Computed values

At the LDA level, LaPb3 [Pm-3m] (on the lattice of LaIn3) (remark: doubtful) shows an avg. Fermi velocity v_F of 5.860 10⁵ m/s.

According to PET-OMAD-S (machine-learned potential), orthorhombic Mg3CdS2Se2 [Cmm2] (-0.75% biaxial strain in the (001) plane) has an energy relative to the unstrained structure of 0.339 meV/atom and a mean biaxial stress (tension positive) of -0.306 GPa.